Computed values

hafnium mononitride (P63/mmc)
functional: r²SCAN+rVV10
remark: doubtful
average Fermi velocity: 5.123 10⁵ m/s

Po1 Zr1 (P63/mmc), under uniaxial strain of +1.5% in the [1-100] direction, other dimensions fixed
functional: r²SCAN+SOC
remark: doubtful
average Fermi velocity: 3.438 10⁵ m/s

neptunium (P4/nmm)
functional: revTPSS
remark: doubtful
average Fermi velocity: 2.150 10⁵ m/s

Co1 Ge1 Sr2 (R3m), +1% uniaxial strain parallel to [0001]
functional: GGA-PBEsol
remark: doubtful
average Fermi velocity: 2.621 10⁵ m/s